{"compound": "Fm-3m ErAs(100) on Pnma Sb2Se3(100)", "method": "r²SCAN+rVV10", "remark": "this method failed a lab check: work of separation", "work of interfacial separation [J/m2]": 0.478}
{"compound": "junction between In0.8125Ga0.1875As0.9375P0.0625 and In0.6875Ga0.3125As0.5P0.5, pseudomorphic on InP(001)", "method": "HSE06 with spin–orbit coupling", "CBO (second layer − the first layer) [eV]": 0.248, "VBO (first layer − the second layer) [eV]": 0.222, "theoretical energy gap of the first layer [eV]": 0.475, "theoretical energy gap of the second layer [eV]": 0.945}
{"compound": "ScPO4 (110) deposited on trigonal SiO2 (10-10)", "method": "r²SCAN+rVV10", "closest atomic contact across the interface [angstrom]": 1.68}
{"compound": "Im-3m Mo(110) on R-3m CdCN2(01-12)", "method": "r²SCAN+rVV10 with HSE06 band edges", "remark": "this method failed a lab check: a barrier's change between two metals on one substrate", "electron injection barrier [eV]": 1.49, "hole injection barrier [eV]": 2.11}
{"compound": "P2/c ScTaO4(010) on P63mc BeO(10-10)", "method": "r²SCAN+rVV10 with HSE06 band edges", "VBO (film − the substrate) [eV]": -0.677, "CBO (film − the substrate) [eV]": -4.48}
{"compound": "hexagonal NbN (10-10) deposited on LaRh (010)", "method": "r²SCAN+rVV10", "work of interfacial separation [J/m2]": 2.18, "closest atomic contact across the interface [angstrom]": 2.06, "contact potential difference [eV]": 2.69}
{"compound": "CdCl2 on ZrNBr", "method": "r²SCAN+rVV10", "binding energy per unit area [meV/Å²]": 11.0, "vdW gap width [angstrom]": 3.41, "interface dipole energy [eV]": -0.0138}
{"compound": "P-31m Ta2N(0001) on Pnnm RuAs2(010)", "method": "r²SCAN+rVV10", "remark": "this method failed a lab check: work of separation", "work of interfacial separation [J/m2]": 4.18}